First-principles data

Sn(NMe2)4 adsorbed on bare Cu(100) (molecular adsorption, coverage 0.99 nm⁻²) was studied in r2SCAN+rVV10 (remark: partly dissociated, with a bond stretched by over 18%; at best metastable, as a reacted form is lower in r2SCAN+rVV10), where its shortest Sn-Cu bond length between adsorbate and surface equals 2.65 Å, its shortest N-Cu bond length between adsorbate and surface equals 1.99 Å, its largest Sn-N bond length change upon adsorption equals 0.477 Å, its largest C-N bond length change upon adsorption equals 0.015 Å and its largest C-H bond length change upon adsorption equals 0.014 Å.